Computed values

We ran DFT-r2SCAN on Mg2NiS2O2 (Cmmm) and found that its net spin moment is 0.16 μ_B/atom. When a (100) slab of ScCoH3 (Cmcm) (5.2 Å thick layer) is calculated with DFT-PBEsol, the net spin moment is 0.10 μ_B/atom. When Fe13Si2 (C2/m) is calculated with DFT-PBEsol, the net spin moment is 1.67 μ_B/atom. When the (010) surface of VRuO3 (P-1) (8.5 Å film) is calculated with DFT-r2SCAN (remark: doubtful), the net spin moment is 0.10 μ_B/atom. We ran DFT-PBEsol on Gd2Te3 (Pnma) and found that its net spin moment is 2.80 μ_B/atom. We ran r2SCAN+rVV10 on a (110) slab of Sc2CrF8 (C2/m) (10.2 Å thick layer) and found that its net spin moment is 0.36 μ_B/atom. When the (110) surface of MnRuCoSn (F-43m) (4.3 Å film) is calculated with PBEsol+SOC, the net spin moment is 0.94 μ_B/atom. When a (110) slab of TaMn4Al3 (P4/mmm) (8.5 Å thick layer) is calculated with DFT-HSE06, the net spin moment is 1.65 μ_B/atom.